Computed values

Crystal, Space group, System, Theory, Density of electronic states g(E) within roughly 0.4 eV on either side of the Fermi level [states/eV per atom]
RhPd4, R-3m, "neutral Pd vacancy (next to 12 Pd), 35-atom cell", DFT (r2SCAN), 1.623
MoPd2, I4/mmm, "neutral O_i, supercell of 27 atoms", DFT-PBEsol, 0.761